Simulation summary

With G0W0 with spin-orbit coupling, we obtain for anorpiment (As2S3) [P-1] a theoretical band gap of 2.98 eV. Measurements on As2S3 (amorphous) find an optical gap of 2.35 eV.

Calculations on Li2BaGa3 [Cmcm] with DFT-r2SCAN yield a bulk modulus B of 34 GPa.

With DFT-r2SCAN, we obtain for VNi15Al4 [P4/mmm] (remark: the magnetic order is undecided) a net magnetic moment μ of 0.13 μB per atom.

With DFT-PBEsol, we obtain for Y2ScS3 [P-3m1] a shear modulus of elasticity of 51 GPa and a Young's modulus of 132 GPa.